First-principles data

Within PET-MAD-S 1.6 (machine-learned potential), wurtzite InBi(11-20) surface (9.5 Å slab) is found to have a surface energy of 0.31 J/m2.
The (101) surface of Mg4SnSb (P4/mmm) (15.7 Å film) was studied in DFT-r2SCAN, where its surface energy equals 0.49 J/m2.
The (100) surface of MoCoNi2 (I4/mmm) (8.7 Å film) was studied in WC (remark: doubtful: it includes the strain energy of another functional's geometry), where its surface energy equals 3.07 J/m2.
hexagonal La3CrAl3Ge2(10-10) surface (No. 189) (18.6 Å slab) was studied in rMS-RPBEl (remark: doubtful: it includes the strain energy of another functional's geometry), where its surface energy equals 1.01 J/m2.
η-AuSn4(001) surface (No. 68) (9.8 Å slab) was studied in DFT-PBEsol, where its surface energy equals 0.59 J/m2.
Within rigid-ion Morse (force field), rhombohedral NiSnO3(10-11) surface (No. 148) (8.6 Å slab) is found to have a surface energy of 1.92 J/m2.
Within DFT (LDA), tetragonal ZrAu2(100) surface (No. 139) (7.1 Å slab) is found to have a surface energy of 2.48 J/m2.
Within MACE-MPA-0 (machine-learned potential), orthorhombic Ga2MnWO8(010) surface (No. 65) (10.0 Å slab) is found to have a surface energy of 0.26 J/m2.
Within DFT-PBEsol, tetragonal TiVZn4(110) surface (No. 123) (5.8 Å slab) is found to have a surface energy of 1.77 J/m2.
tetragonal CaMnFeSi2(100) surface (No. 119) (7.7 Å slab) was studied in HISS (remark: doubtful: it includes the strain energy of another functional's geometry), where its surface energy equals 1.17 J/m2.
Within PET-OMAD-S (machine-learned potential), rhombohedral CdCN2(11-20) surface (No. 166) (12.3 Å slab) is found to have a surface energy of 0.46 J/m2.
tetragonal TaCuZn2(110) surface (No. 123) (7.9 Å slab) was studied in DFT-PBEsol, where its surface energy equals 1.96 J/m2.